Crystal, Space group, System, Functional, Average lateral strain [%]
ZrW5N6, P-31m, under uniaxial strain of -0.5% in the [1-100] direction, PBE, 0.146